DFT results

Crystal	Space group	System	Theory	Remark	Result
MnPtFe₆	P6̄m2, No. 187	-	DFT-HSE06	doubtful: it includes the strain energy of another functional's geometry	energy of formation 0.0 eV per atom
Nb2AsP	Cm	+3% uniaxial strain along [001], other dimensions held	DFT-r2SCAN	-	mean distance to the nearest neighbour 2.586 Å; shortest distance from As to its first shell of neighbours 2.616 Å; longest distance from As to its first shell of neighbours 2.659 Å
rhenium triboride	R3̄m, No. 166	+3% (0001) biaxial strain	DFT-PBEsol	-	density of states within about 0.2 eV of the Fermi level 0.361 states/eV per atom; energy relative to the unstrained cell 24.06 meV/atom; mean in-plane stress, positive in tension 13.67 GPa
CoPdCu	Imm2	-	MACE-MPA-0 (machine-learned potential)	without LO-TO splitting	top optical phonon 191 cm⁻¹